Computed values

formula  system  method  remark  result
single gas-phase pair of neutral O and Fe atoms  lowest-lying state found, unrestricted orbitals  scalar-relativistic LDA  unlike r2SCAN's  number of spin-up minus spin-down electrons with the atoms 1.2 Å apart 0.00
single gas-phase pair of neutral Si and Cr atoms  lowest-lying state found, unrestricted orbitals  scalar-relativistic Hartree-Fock  unlike r2SCAN's  number of spin-up minus spin-down electrons with the atoms 0.35 Å apart 2; number of spin-up minus spin-down electrons with the atoms 0.6 Å apart 2; number of spin-up minus spin-down electrons with the atoms 0.8 Å apart 4; number of spin-up minus spin-down electrons with the atoms 0.9 Å apart 4; number of spin-up minus spin-down electrons with the atoms 1 Å apart 4